Calculated properties

Formula  Space group  System  Method  net magnetic moment μ [μ_B/atom]
GaFeRuHf  F-43m, #216  (110) facet, 8.6 Å thick  HISS  0.4